Simulation summary

Calculations on a free-standing (010) film of 6 cation layers cut from polar orthorhombic (Pca21) ZrO2 (polar axis c, with 2 × (O replaced by 2 F) on each face per 27 Å² cell) with LDA on r2SCAN+rVV10 geometries (remark: not checked against measurements; it may have no barrier to the lower form; only metastable) yield a γ_surf (mean of both faces, relative to the crystal and free HF and H2O at 0 K) of -1.05 J/m^2, an excess energy over the bulk monoclinic (P21/c) polymorph and free HF and H2O molecules at 0 K of -253.9 meV per cation, an E(products) − E(reactants) per O replaced by 2 F when the clean slab reacts with HF and liberates H2O of -2.496 eV and an absolute vacuum-level difference between the two surfaces of 1.68 eV. With r2SCAN on r2SCAN+rVV10 geometries, we obtain for a free-standing (110) film of 8 cation layers cut from polar orthorhombic (Pca21) Hf0.5Zr0.5O2 (polar axis c, Hf and Zr in alternate planes, at +3% biaxial strain, bare) (remark: not checked against measurements) a γ_surf (mean of both faces, relative to the equally strained crystal) of 1.57 J/m^2, an E_rel (ref. bulk m-phase, P21/c, at zero strain) of 597.9 meV per cation, an energy of the equally strained parent crystal relative to the unstrained bulk monoclinic (P21/c) phase of 118.9 meV per cation and an absolute vacuum-level difference between the two surfaces of 0.00 eV. Calculations on a free-standing (-101) film of 8 cation layers cut from monoclinic (P21/c) HfO2 (with 1 × (O replaced by 2 F) on each face per 35 Å² cell) with one-shot HSE06 on r2SCAN+rVV10 orbitals and geometries (remark: not checked against measurements) yield a γ_surf (mean of both faces, relative to the crystal and free HF and H2O at 0 K) of 0.19 J/m^2, an excess energy over the bulk monoclinic (P21/c) polymorph and free HF and H2O molecules at 0 K of 52.5 meV per cation, an E(products) − E(reactants) per O replaced by 2 F when the clean slab reacts with HF and liberates H2O of -2.768 eV and an IP − IP_bare (each from the bulk valence band edge and averaged over both faces) of 1.68 eV.